{"formula": "TaNbCN", "sg": "Pmm2, no. 25", "case": "(4+4) SL", "xc": "GGA-PBE", "mean distance from Ta to its 6 nearest neighbours [Å]": 2.250}
{"formula": "Ta2AsP", "sg": "Cm", "xc": "GGA-PBE", "mean distance from Ta to its 6 nearest neighbours [Å]": 2.586}
{"formula": "ordered Ta0.5Nb0.5As0.5P0.5", "sg": "Pmm2, no. 25", "case": "(1+1) SL", "xc": "GGA-PBE", "mean distance from Ta to its 6 nearest neighbours [Å]": 2.588}
{"formula": "ordered Hf0.5Zr0.5Ta0.5Nb0.5Se4", "sg": "P2/m, no. 10", "case": "(1+1) SL", "xc": "r2SCAN+D3(BJ)", "mean distance from Ta to its 6 nearest neighbours [Å]": 2.605, "mean distance from Nb to its 6 nearest neighbours [Å]": 2.617}